Calculated properties

crystal; symmetry; case; theory; E_f(q = +1, E_F = E_VBM) [eV]; E_f(q = -1, E_F = E_VBM) [eV]
Ag2CdZn3Ga2S8; P1; In on Cd's site, in the growth that favours it most; r2SCAN with HSE06 band edges; -1.15; 3.78